Simulation summary

- Sc₂Au₃Al₅ [Cmc2₁]: r²SCAN nearest neighbours (Au–Al) 2.52 Å, nearest neighbours (Sc–Au) 2.78 Å, nearest neighbours (Sc–Al) 2.95 Å
- YAlGe [I4/mmm]: r²SCAN field gradient Vzz (Y) 1.31 ×10²¹ V/m², field gradient's asymmetry (Y) 0.00, field gradient Vzz (Al) 1.62 ×10²¹ V/m², field gradient's asymmetry (Al) 0.71, quadrupole coupling size (Al) 5.76 MHz, highest NQR line (Al) 1.60 MHz
- Ti₂CoRh [P4/mmm]: r²SCAN volume 14.2 Å³ per atom
- CaPdSn₂ [Cmcm]: r²SCAN elastic constant (C44) 18.0 GPa, elastic constant (C55) 52.1 GPa, elastic constant (C66) 21.9 GPa